First-principles data

We ran PBEsol on HSE06 geometries on B incorporated on the Si sublattice adjacent to C incorporated on the Si sublattice (BSi–CSi) in beta-Si₃N₄ [P6₃/m] (charge +1, spin 1, about Cs symmetry, nucleus: Si with 4 N at 1.73 to 1.75 Å, 3.15 Å from the atom with the most spin, mean of 2 alike) (remark: the isotropic part lacks core polarization) and found that its isotropic ²⁹Si hyperfine coupling a is 3.33 MHz and its axial ²⁹Si hyperfine coupling b (A∥ = a + 2b) is -0.48 MHz. We ran LAK on r²SCAN geometries on an O atom (neighbours Ga at 1.94 Å (which has 3 O), Zn at 2.10 Å (4 O), In at 2.22 Å (4 O), In at 2.35 Å (5 O); H at 1.90 Å; 1.9 Å from the defect) at an O vacancy holding two H (charge +1; as two H on metals; the missing O was bonded to 2 In and 1 Ga; nearest metals Ga at 1.7 Å, In at 2.0 Å, In at 2.4 Å, Ga at 3.3 Å and Zn at 3.9 Å) in a-InGaZnO₄ (low density, 4.75 g/cc) (remark: a learned potential made the glass; the structure isn't a minimum in HSE06; this form is never the stable one in HSE06) and found that its isotropic ¹⁷O hyperfine coupling is -98.0 MHz, its principal ¹⁷O hyperfine value (smallest in size) is -63.0 MHz, its principal ¹⁷O hyperfine value (middle in size) is -63.0 MHz and its principal ¹⁷O hyperfine value (largest in size) is -170 MHz. When MeCHO adsorbed on amorphous Al2O3 with 7.2 OH per nm² (non-dissociative adsorption, θ = 0.90 nm⁻²) is calculated with HSE06-D3//r²SCAN+rVV10 (remark: not checked against measurements; one small patch, and a learned potential made the glass; the surface is metastable, as it has a lower form; at best metastable, as a reacted form is lower in r2SCAN+rVV10), the adsorption energy (negative if bound) is -0.99 eV. When interstitial O in MoSi2 [I4/mmm] is calculated with LAK + defect scattering theory (remark: not checked against measurements; only the initial slope, as a whole at.% may add far less), the residual resistivity in the dilute limit (averaged over directions) is 45.1 μΩ cm per at.%. When O atom elimination from COCl₂ upon gas-phase electron capture to leave the CCl₂⁻ anion is calculated with ωB97M-V//ωB97X-D3(BJ) (remark: not checked against measurements), the thermochemical threshold energy at 0 K is 5.65 eV. We ran HSE06 on vacancy-compensated Zn-doped Hf₀.₅Zr₀.₅O₂ (monoclinic, P21/c) with 3.12% Zn on cation sites and 1.56% vacancies on O sites (zero external stress, random alloy modelled by one Zr₁₆Hf₁₅ZnO₆₃ SQS) and found that its mean static permittivity (at fixed strain) is 18.0, its lowest principal static permittivity (at fixed strain) is 15.4, its middle principal static permittivity (at fixed strain) is 18.7 and its highest principal static permittivity (at fixed strain) is 19.9. When the etch step (*Si)2(*SiH)Si(OH) + HF(g) + H2O(g) → (*Si)2SiF(OH) + *SiH2 + H2O(g) (HF breaking the Si-Si dimer bond, with H2O as the proton's relay) on Si(100)-(2×1):H,OH in which every dimer carries one OH and one H and every OH sits on the same side of the row (surface unit cell of 1.18 nm²) is calculated with r²SCAN+rVV10, the length of the new Si-F bond in the product is 1.61 Å and the length of the new Si-H bond in the product is 1.48 Å. We ran r²SCAN+rVV10 on XeF₂(ads) on bare monoclinic-phase HfO₂(-111) (non-dissociative adsorption, θ = 0.76 nm⁻²) (remark: not checked against measurements; at best metastable, as a reacted form is lower in r2SCAN+rVV10) and found that its adsorption energy (negative if bound) is -0.98 eV. We ran r²SCAN on Fᵢ migration in W [Im-3m] (remark: not checked against measurements) and found that its migration barrier for diffusion in three dimensions (without zero-point energy) is 0.34 eV and its migration barrier for diffusion in three dimensions (with zero-point energy) is 0.32 eV. We ran ωB97M-V/SMD//B3LYP-D4 on the formation of As(OH)₃ and SiF(OH)₃ from HF and Si(OH)₃(OAs(OH)₂) in an aqueous medium (1 M undissociated species in pure water, implicit solvent only) (remark: checked against only a few measurements; the continuum hydrates HF too weakly) and found that its Gibbs energy of reaction at 25 °C is -41.3 kJ/mol and its electronic energy of reaction is -22.5 kJ/mol. When one triplet O2 molecule in a-SiC:H with 42 at.% H (modeled as Si₄₀C₄₄H₆₀) (transition-state geometry, bottleneck of one supercell, Si9C9 ring, centered 1.55 Å from the nearest atom of the pristine host, shortest guest–host distance 1.79 Å for O···H) is calculated with r²SCAN+rVV10 (remark: the glass is a bond-switching model; the search can miss sites where the gas takes an electron or reacts), the Bader charge of the molecule is -0.17 e, the share of the free molecule's spin that stays on it is 0.91, the bond length in the molecule is 1.238 Å, the largest displacement of an atom of the glass is 1.04 Å and the strain energy of the glass is 0.92 eV. We ran harmonic transition-state theory on r²SCAN+rVV10//rev-vdW-DF2 on the reaction Ti(N(CH3)2)2Cl* + AlH(CH3)2Cl* → Ti(N(CH3)2)2(CH3)Cl* + AlH(CH3)Cl* on Al-terminated γ-TiAl(110) (remark: the same calculation in rev-vdW-DF2 missed its lab check on barriers; a lower path, on which other bonds change too, may exist; the barrier may be far too high, as the path may not begin at the reactant's lowest pose; the slab's lower magnetic state isn't used) and found that its log10 of the backward rate constant in s⁻¹ (300 °C, per site at unit coverages) is -0.4. When the gas-phase ion-pair formation e⁻ + PhCF3 → Ph⁺ + CF3⁻ + e⁻ (parent molecule: trifluoromethylbenzene) is calculated with r²SCAN-D4//ωB97X-D3(BJ) (remark: not checked against measurements), the thermochemical threshold energy at 0 K is 11.09 eV. When monolayer MoSe₂ on monolayer WSe₂ at 0° twist with AbA CaC stacking (sites bottom → top, anions uppercase, strained to one lattice, vertical D-field applied and quoted as D/ε_0, + = up, ions fixed) is calculated with HSE06 on r²SCAN+rVV10 geometries (remark: not checked against measurements), the calculated band gap at -2 V/nm is 1.443 eV, the calculated band gap at 0 V/nm is 1.657 eV and the calculated band gap at 2 V/nm is 1.790 eV. We ran PBEsol ΔSCF on r²SCAN+rVV10 geometries on a Cl atom (bonded to Al, and to Mg of the surface; one of 2 alike) of intact adsorbed AlCl3 on bare MgO (100) substrate (at a coverage of 0.71/nm²) (remark: not checked against measurements) and found that its core-level Cl 2p3/2 binding-energy shift (relative to Cl bonded to Al in gaseous AlCl3) is -2.58 eV. We ran r²SCAN on r²SCAN+rVV10 geometries on the reaction Nb-O + H2O → Nb-OH + H-O of one molecule with one Nb-O bond in amorphous Nb2O5 (lowest found in a search over such bonds) (remark: barely checked against measurements; a learned potential made the glass; probably about 0.2 eV too low, to judge by coupled cluster on molecules; the search is unsure in glasses with a metal; the molecule may have easier ways to react; the attacked bond doesn't fully break) and found that its transition-state energy (relative to the free gas and the empty glass) is -0.14 eV.